aqueous conversion of [TiO(C2H3NO2)(OH)2]²⁻ (distorted square pyramidal, singlet, ligand bound by 1 O on N and 1 carbonyl O) to [TiO(C2H4NO2)(OH)3]²⁻ (octahedral, singlet, ligand bound by 1 O on N and 1 carbonyl O, protonated at amide N), balanced by liquid water; ligand, in any protonation state: acetohydroxamate by PBE0-D3(BJ)/SMD//B3LYP-D4 with no outer waters (remark: not checked against measurements) -> change in standard Gibbs free energy at 25 °C 28.5 kJ mol⁻¹
aqueous conversion of [Cu(C2H2N3)(C2H3N3)(H2O)3]⁺ (square pyramidal, doublet, ligand bound by 2 ring N, protonated at ring N) to [Cu(C2H2N3)(C2H3N3)(H2O)4]⁺ (octahedral, doublet, ligand bound by 2 ring N, protonated at ring N), balanced by liquid water; ligand, in any protonation state: 1,2,4-triazole by ωB97M-V/SMD//B3LYP-D4 with no outer waters (remark: not checked against measurements) -> change in standard Gibbs free energy at 25 °C 6.1 kJ mol⁻¹
aqueous conversion of [Ti(C6H4O2)2(OH)(H2O)]⁻ (distorted octahedral, singlet, ligand bound by 4 phenolic O) to [Ti(C6H4O2)2(OH)]⁻ (square pyramidal, singlet, ligand bound by 4 phenolic O), balanced by liquid water; ligand, in any protonation state: catecholate by r²SCAN-D4/SMD//B3LYP-D4 with no outer waters (remark: not checked against measurements) -> change in standard Gibbs free energy at 25 °C 9.6 kJ mol⁻¹
aqueous conversion of [VO2(C2H5NO2)2(H2O)]⁺ (trigonal bipyramidal, singlet, ligand bound by 2 carboxyl O, protonated at amine N ×2) to [VO2(C2H5NO2)2]⁺ (tetrahedral, singlet, ligand bound by 2 carboxyl O, protonated at amine N ×2), balanced by liquid water; ligand, in any protonation state: glycinate by LC-ωPBE-D3(BJ)/SMD//B3LYP-D4 with no outer waters (remark: not checked against measurements) -> change in standard Gibbs free energy at 25 °C -8.9 kJ mol⁻¹
the aqueous conversion of [MoO2(C4H4O5)(OH)(H2O)]⁻ (octahedral, singlet, ligand bound by 1 alcohol O and 1 carboxyl O, protonated at carboxyl O) to [MoO2(C4H4O5)(OH)]⁻ (octahedral, singlet, ligand bound by 1 alcohol O and 2 carboxyl O, protonated at carboxyl O), balanced by liquid water; ligand, in any protonation state: L-malate by ωB97M-V/SMD//B3LYP-D4 with 12 explicit outer waters and a learned potential's vibrations (remark: not checked against measurements; unsure by about 10 kJ/mol) -> change in standard Gibbs free energy at 25 °C 5.0 kJ mol⁻¹
aqueous conversion of [Hf(C7H5O2)(OH)3(H2O)2] (distorted pentagonal bipyramidal, singlet, ligand bound by 2 carboxyl O) to [Hf(C7H5O2)(OH)3(H2O)] (octahedral, singlet, ligand bound by 2 carboxyl O), balanced by liquid water; ligand, in any protonation state: benzoate by r²SCAN-D4/SMD//B3LYP-D4 with no outer waters (remark: not checked against measurements) -> change in standard Gibbs free energy at 25 °C -4.5 kJ mol⁻¹
aqueous conversion of [NbO(H3SiO4)2(OH)(H2O)2] (distorted octahedral, singlet, ligand bound by 2 O, protonated at O ×6) to [NbO(H3SiO4)2(OH)(H2O)] (octahedral, singlet, ligand bound by 2 O and 1 OH, protonated at O ×5 and coordinated O), balanced by liquid water; ligand, in any protonation state: silicate by r²SCAN-D4/SMD//B3LYP-D4 with no outer waters (remark: not checked against measurements) -> change in standard Gibbs free energy at 25 °C 18.5 kJ mol⁻¹
aqueous conversion of [Zn(C3H4N2)3(H2O)3]²⁺ (octahedral, singlet, ligand bound by 3 ring N, protonated at ring N ×3) to [Zn(C3H4N2)3(H2O)2]²⁺ (trigonal bipyramidal, singlet, ligand bound by 3 ring N, protonated at ring N ×3), balanced by liquid water; ligand, in any protonation state: imidazole by LC-ωPBE-D3(BJ)/SMD//B3LYP-D4 with no outer waters (remark: not checked against measurements) -> change in standard Gibbs free energy at 25 °C -22.3 kJ mol⁻¹
aqueous conversion of [Zr(C6H6NO6)(OH)(H2O)3] (dodecahedral, singlet, ligand bound by 1 amine N and 3 carboxyl O) to [Zr(C6H6NO6)(OH)(H2O)2] (capped octahedral, singlet, ligand bound by 1 amine N and 3 carboxyl O), balanced by liquid water; ligand, in any protonation state: nitrilotriacetate by LC-ωPBE-D3(BJ)/SMD//B3LYP-D4 with no outer waters (remark: not checked against measurements) -> change in standard Gibbs free energy at 25 °C -5.8 kJ mol⁻¹
the aqueous conversion of [VO(C2H3O2)(H2O)4]⁺ (distorted octahedral, doublet, ligand bound by 1 carboxyl O) to [VO(C2H3O2)(H2O)3]⁺ (square pyramidal, doublet, ligand bound by 1 carboxyl O), balanced by liquid water; ligand, in any protonation state: acetate by ωB97M-V/SMD//B3LYP-D4 with no outer waters (remark: not checked against measurements) -> change in standard Gibbs free energy at 25 °C 8.3 kJ mol⁻¹
aqueous conversion of [Fe(C4H2O4)(H2O)4]⁺ (octahedral, sextet, ligand bound by 2 carboxyl O) to [Fe(C4H3O4)(OH)(H2O)4]⁺ (octahedral, sextet, ligand bound by 1 carboxyl O, protonated at carboxyl O), balanced by liquid water; ligand, in any protonation state: maleate by LC-ωPBE-D3(BJ)/SMD//B3LYP-D4 with no outer waters (remark: not checked against measurements) -> change in standard Gibbs free energy at 25 °C 7.1 kJ mol⁻¹
aqueous conversion of [Bi(SO4)(OH)(H2O)5] (distorted pentagonal bipyramidal, singlet, ligand bound by 1 sulfuryl O) to [Bi(SO4)(OH)(H2O)3] (octahedral, singlet, ligand bound by 2 sulfuryl O), balanced by liquid water; ligand, in any protonation state: sulfate by LC-ωPBE-D3(BJ)/SMD//B3LYP-D4 with no outer waters (remark: not checked against measurements) -> change in standard Gibbs free energy at 25 °C -12.1 kJ mol⁻¹
the aqueous conversion of [La(C2HO4)(H2O)7]²⁺ (capped square antiprismatic, singlet, ligand bound by 2 carboxyl O, protonated at carboxyl O) to [La(C2HO4)(H2O)6]²⁺ (dodecahedral, singlet, ligand bound by 2 carboxyl O, protonated at carboxyl O), balanced by liquid water; ligand, in any protonation state: oxalate by PBE0-D3(BJ)/SMD//B3LYP-D4 with no outer waters (remark: not checked against measurements) -> change in standard Gibbs free energy at 25 °C -5.4 kJ mol⁻¹
aqueous conversion of [Fe(C4H14N3)(OH)(H2O)3]³⁺ (octahedral, sextet, ligand bound by 2 amine N, protonated at amine N) to [Fe(C4H15N3)(OH)2(H2O)3]³⁺ (octahedral, sextet, ligand bound by 1 amine N, protonated at amine N ×2), balanced by liquid water; ligand, in any protonation state: diethylenetriamine by ωB97M-V/SMD//B3LYP-D4 with no outer waters (remark: not checked against measurements) -> change in standard Gibbs free energy at 25 °C -5.7 kJ mol⁻¹
aqueous conversion of [Zn(C10H13N2O8)]⁻ (distorted octahedral, singlet, ligand bound by 2 amine N and 4 carboxyl O, protonated at carboxyl O) to [Zn(C10H13N2O8)(H2O)]⁻ (octahedral, singlet, ligand bound by 2 amine N and 3 carboxyl O, protonated at carboxyl O), balanced by liquid water; ligand, in any protonation state: ethylenediaminetetraacetate by PBE0-D3(BJ)/SMD//B3LYP-D4 with no outer waters (remark: not checked against measurements) -> change in standard Gibbs free energy at 25 °C 14.3 kJ mol⁻¹
the aqueous conversion of [Ce(SO4)(H2O)7]²⁺ (tricapped trigonal prismatic, singlet, ligand bound by 2 sulfuryl O) to [Ce(SO4)(H2O)7]²⁺ (square antiprismatic, singlet, ligand bound by 1 sulfuryl O), ligand, in any protonation state: sulfate by r²SCAN-D4/SMD//B3LYP-D4 with no outer waters (remark: not checked against measurements) -> change in standard Gibbs free energy at 25 °C 1.2 kJ mol⁻¹
the aqueous conversion of [Y(C4H3O6)(H2O)6] (capped square antiprismatic, singlet, ligand bound by 1 alcohol O and 2 carboxyl O, protonated at alcohol O) to [Y(C4H3O6)(H2O)4] (capped trigonal prismatic, singlet, ligand bound by 1 alcohol O and 2 carboxyl O, protonated at alcohol O), balanced by liquid water; ligand, in any protonation state: L-tartrate by LC-ωPBE-D3(BJ)/SMD//B3LYP-D4 with no outer waters (remark: not checked against measurements) -> change in standard Gibbs free energy at 25 °C -22.4 kJ mol⁻¹
aqueous conversion of [WO(C4H4O6)(OH)(H2O)] (square pyramidal, doublet, ligand bound by 1 alcohol O and 1 carboxyl O, protonated at alcohol O and carboxyl O) to [WO(C4H5O6)(OH)2(H2O)2] (octahedral, doublet, ligand bound by 1 carboxyl O, protonated at alcohol O ×2 and carboxyl O), balanced by liquid water; ligand, in any protonation state: L-tartrate by ωB97M-V/SMD//B3LYP-D4 with 12 explicit outer waters and a learned potential's vibrations (remark: not checked against measurements; unsure by about 10 kJ/mol) -> change in standard Gibbs free energy at 25 °C 6.0 kJ mol⁻¹
aqueous conversion of [Ce(C4H4O4)(H2O)8]⁺ (capped square antiprismatic, doublet, ligand bound by 1 carboxyl O) to [Ce(C4H4O4)(H2O)6]⁺ (dodecahedral, doublet, ligand bound by 2 carboxyl O), balanced by liquid water; ligand, in any protonation state: succinate by PBE0-D3(BJ)/SMD//B3LYP-D4 with no outer waters (remark: not checked against measurements) -> change in standard Gibbs free energy at 25 °C -3.8 kJ mol⁻¹
aqueous conversion of [La(C2H5O7P2)(H2O)5] (dodecahedral, singlet, ligand bound by 3 phosphoryl O, protonated at alcohol O and phosphoryl O) to [La(C2H5O7P2)(H2O)6] (square antiprismatic, singlet, ligand bound by 2 phosphoryl O, protonated at alcohol O and phosphoryl O), balanced by liquid water; ligand, in any protonation state: 1-hydroxyethane-1,1-diphosphonate by ωB97M-V/SMD//B3LYP-D4 with 12 explicit outer waters and a learned potential's vibrations (remark: not checked against measurements; unsure by about 10 kJ/mol) -> change in standard Gibbs free energy at 25 °C 1.0 kJ mol⁻¹
aqueous conversion of [MoO(C2H4NO2)(OH)2(H2O)] (distorted octahedral, doublet, ligand bound by 1 amine N and 1 carboxyl O) to [MoO(C2H5NO2)(OH)3] (trigonal bipyramidal, doublet, ligand bound by 1 carboxyl O, protonated at amine N), balanced by liquid water; ligand, in any protonation state: glycinate by ωB97M-V/SMD//B3LYP-D4 with no outer waters (remark: not checked against measurements) -> change in standard Gibbs free energy at 25 °C 0.6 kJ mol⁻¹
aqueous conversion of [Ca(C2O4)(OH)(H2O)6]⁻ (distorted dodecahedral, singlet, ligand bound by 1 carboxyl O) to [Ca(C2O4)(OH)(H2O)4]⁻ (capped trigonal prismatic, singlet, ligand bound by 2 carboxyl O), balanced by liquid water; ligand, in any protonation state: oxalate by LC-ωPBE-D3(BJ)/SMD//B3LYP-D4 with no outer waters (remark: not checked against measurements) -> change in standard Gibbs free energy at 25 °C -31.5 kJ mol⁻¹
the aqueous conversion of [As(C3H3O4)2(OH)4]⁻ (octahedral, singlet, ligand bound by 2 carboxyl O, protonated at carboxyl O ×2) to [As(C3H2O4)(C3H3O4)(OH)3]⁻ (octahedral, singlet, ligand bound by 3 carboxyl O, protonated at carboxyl O), balanced by liquid water; ligand, in any protonation state: malonate by ωB97M-V/SMD//B3LYP-D4 with no outer waters (remark: not checked against measurements) -> change in standard Gibbs free energy at 25 °C -17.0 kJ mol⁻¹
the aqueous conversion of [Zn(CH2N5)2(OH)(H2O)]⁻ (distorted tetrahedral, singlet, ligand bound by 2 ring N) to [Zn(CH2N5)2(OH)]⁻ (trigonal planar, singlet, ligand bound by 2 ring N), balanced by liquid water; ligand, in any protonation state: 5-aminotetrazolate by r²SCAN-D4/SMD//B3LYP-D4 with no outer waters (remark: not checked against measurements) -> change in standard Gibbs free energy at 25 °C 18.5 kJ mol⁻¹